compound	space group	case	functional	remark	nuclear quadrupole coupling constant of ⁵⁵Mn [MHz]
wurtzite GaN	P63mc	Ca on Ga's site next to Mn on Ga's site, charge +1, spin 1, about Cs symmetry, nucleus: Mn with 4 N at 1.73 to 1.83 Å, part of the defect and with the most spin	DD-PBE0 on HSE06 geometries	not checked against measurements	16.4